Calculated properties

Formula & Symmetry & Theory & Transport spin polarization (negative if minority spins dominate) [%] & Smallest unscreened plasma frequency for any polarisation direction [eV] & Maximum plasma frequency over all directions [eV] & ρλ product [10⁻¹⁶ Ω m²] & ρλ along the best axis [10⁻¹⁶ Ω m²] & Product of bulk resistivity and mean free path along the least favourable axis [10⁻¹⁶ Ω m²] \\
\hline
Y4IrCu3 & Pmm2 & r2SCAN meta-GGA & 0.00 & 2.09 & 4.07 & 17.9 & 13.4 & 49.2 \\
Cu₂HfGa & Fm3̄m & r2SCAN meta-GGA & 0.00 & 5.98 & 5.98 & 11.9 & 11.9 & 11.9 \\